First-principles data

formula & space group & system & functional & result \\
\hline
NiGe(BO3)2 & R-3 & (01-12) slab & r2SCAN+U & surface energy 1.2 J/m2 \\
PdV47N24 & Cm & (110) slab & DFT-r2SCAN & surface energy 2.9 J/m2 \\
silver(II) fluorosulfate & P2_1/c & - & r2SCAN+rVV10 & density 3.24 g/cm³; energy above competing phases -16 meV/atom; cohesive energy 3.91 eV/atom \\
La2NiPtO6 & P2_1/c & - & DFT-r2SCAN & net magnetic moment 0.0 μB/atom \\
Ba4PtO6 & R-3c & - & DD-r2SCANH with spin-orbit coupling & excess of the least direct gap over the band gap by DD-r2SCANH 0.15 eV \\
BaBiO2Cl & Cmcm & (010) slab & r2SCAN+rVV10 & surface energy 0.5 J/m2 \\
YHf3N4 & P6_3/mmc & isolated Au solute atom & DFT-r2SCAN & heat of solution of Au 2.88 eV; heat of solution of Au at saturation 3.33 eV; change of volume by one atom of Au 2.7 Å³ \\
Mg4Mo2O9 & C2/c & - & DFT-r2SCAN & largest atomic moment 0.48 μB; magnetisation 0.15 T; lead of parallel spins over the best other order 2 meV per magnetic atom \\